Calculated properties

1. Si0.5Ge0.5(100)-(2×1), with one H on each dimer atom, recoil ejection of GeH from the surface, kick along the outward normal to the group GeH as a whole, which has 2 Ge-Ge and 1 Ge-Si bonds to the surface and whose Ge lies 1.45 Å below the highest atom, 1.22 nm² cell at 0 K: DFT-r2SCAN (remark: Bader's method divides the host's own bonds unreliably) QTAIM charge of the kicked Ge atom prior to the kick 0.20 e, average Bader charge on the bonded Ge neighbours prior to recoil -0.21 e, average Bader charge on the bonded Si neighbours prior to recoil 0.81 e